3C-SiC (F-43m), Li on Si's site by DFT-HSE06 => nearest-neighbor Li-C distance (charge state +1) 2.10 angstrom, off-center displacement of Li (charge state +1) 0.09 angstrom, nearest-neighbor Li-C distance (charge state 0) 2.08 angstrom, off-center displacement of Li (charge state 0) 0.01 angstrom, nearest-neighbor Li-C distance (charge state -1) 1.99 angstrom, off-center displacement of Li (charge state -1) 0.06 angstrom